Calculated properties

monoclinic RbSnS<sub>4</sub> [P2<sub>1</sub>/c]
functional: r2SCAN+rVV10
hole mass (along b): 1.0 m_e
hole mass (at 21° from the normal to the bc plane): 1.1 m_e
hole mass (at 5° from [10−1]): 5.0 m_e

cubic Na<sub>6</sub>CoF<sub>8</sub> [Fm-3m]
functional: r2SCAN+U
site moments (Co): 2.64 μB

monoclinic ScPt<sub>3</sub>Ge<sub>2</sub> [C2/m]
functional: DFT-r2SCAN
volume: 17.0 Å³/atom

tetragonal YHgIn<sub>2</sub> [P4/mmm]
functional: DFT-r2SCAN
energy of formation: -0.50 eV/atom

FeNi2 [I41/amd]
functional: DFT-r2SCAN
mean Bader basin volume (Fe): 10.4 Å³
mean Bader basin volume (Ni): 11.3 Å³

tetragonal Ba<sub>3</sub>Au<sub>2</sub>In [P4/mmm]
functional: DFT-r2SCAN
reflectance (450 nm): 44 %
reflectance (550 nm): 48 %
reflectance (633 nm): 53 %
reflectance (650 nm): 54 %

tetragonal CaLa<sub>2</sub>SnC [P4/mmm]
functional: DFT-r2SCAN
elastic constant (C11): 124 GPa
elastic constant (C12): 30.6 GPa
elastic constant (C13): 29.2 GPa
elastic constant (C33): 120 GPa
elastic constant (C44): 47.2 GPa
elastic constant (C66): 40.0 GPa

tetragonal Ca<sub>2</sub>AlO<sub>3</sub>Cl [P4/nmm]
functional: r2SCAN+rVV10 shifted to the HSE06 gap
onset of direct absorption at 1 per μm: 7.04 eV
calculated onset above band gap: 1.37 eV
onset of direct absorption at 10 per μm: 7.44 eV
direct absorption at 589 nm: 0.00 per μm
efficiency of an ideal solar cell 0.5 μm thick by direct absorption: 0.0 %